Computed values

Ta (No. 229), H_i at the ⟨100⟩ edge dislocation, slip vector ⟨100⟩ on (011), line sense along ⟨011⟩, one defect per 9.3 Å of dislocation length / r2SCAN on PBEsol geometries (remark: this method missed its lab check) / dislocation binding energy Eb (Eb > 0 means attraction) 0.28 eV
Ru(0001) with a quarter monolayer of atomic oxygen adsorbed at hcp hollows in a (2×2) arrangement, Cl atom (bonded to Nb, and to 2 Ru of the surface) of intact adsorbed NbCl5, coverage 0.99 × 10¹⁴ cm⁻² / PBEsol ΔSCF on r2SCAN+rVV10 geometries (remark: not checked against measurements) / ΔEB(Cl 2p3/2) + Φ(adsorbate-free surface), relative to the average over 5 Cl bonded to Nb in gaseous NbCl5 -1.67 eV